DFT results

| compound | space group | case | functional | remark | result |
|---|---|---|---|---|---|
| HfO2 | Pca2_1 | Ta-on-Hf substitution (Ta_Hf), overall spin moment 0 μB when the defect charge is +1, 1 μB when it is 0 | HISS | such barriers missed their lab check, and real ones can be far lower | electron capture barrier E_b (classical, CCD, initial charge state q = +1) 0.18 eV; E_b (Marcus), electron capture, q = +1 0.15 eV |
| Ga dangling bond with two As and one O back-bond near the Al2O3/Ga-terminated GaAs(001) interface | - | 0.8 Å into the GaAs from interface 1, the upper cation-terminated (001) face of GaAs against Al2O3, total charge 0, reaction: Ga• + H2O → Ga-OH + H | hybrid DFT (HSE06) | one path at one site in one model; the released atom ends up bonded, not free; an end point may not be fully relaxed; more than one step, with one saddle converged; not checked against measurements | saddle-point energy relative to the neutral dangling bond and H2O at infinite separation 0.58 eV |
| NH2/NH-terminated amorphous Si3N4 (4.3 NH2/nm², 4.3 NH/nm²) | - | reaction RuCpEt(CO)2 → Ru(C5H5)Et(CO)* + CO (RuCpEt(CO)2 = dicarbonyl(cyclopentadienyl)(ethyl)ruthenium), surface cell area 1.16 nm² | r2SCAN+rVV10 | not checked against measurements; its edge-sharing tetrahedra may be unusually reactive; one patch of a glass that a learned potential made; the slab has a lower form | ΔE, separated reactants → adsorbed products 0.47 eV; overall reaction energy, separated reactants to separated products 0.75 eV; E_des of the gaseous product 0.28 eV |
| amorphous InGaZnO4 with 6.9 OH per nm² | - | surface Zn atom (bonded to 4 O; 2.6 Å below the adsorbate-free surface's top heavy atom) beside intact adsorbed pyridine, coverage 0.86 per nm² | r2SCAN on r2SCAN+rVV10 geometries | one small patch, and a learned potential made the glass; the surface is metastable, as it has a lower form; a bond of the surface opens | net Bader charge of the zinc atom in the ground state 1.31 e; Zn Bader charge (core-hole state, incl. hole charge) 1.91 e |